Calculated properties

(2×2)-O_fcc/Ir(111) at θ_O = 0.25, surface Ir atom (bonded to H, O and 9 Ir; 1.2 Å below the adsorbate-free surface's top heavy atom; one of 2 alike) beside reacted trisilylamine (split into H4NSi3 (on Ir and O) and 5 × H (on Ir)), coverage 0.98 per nm²
functional: RPBE ΔSCF on r²SCAN+rVV10 geometries
remark: its lab check passed, but had no case like this; other products may be lower
core-level Ir 4f7/2 binding energy (from the Fermi level, calibrated to one measured line): 60.71 eV
core-level Ir 4f7/2 binding-energy shift (relative to the substrate's own line): -0.10 eV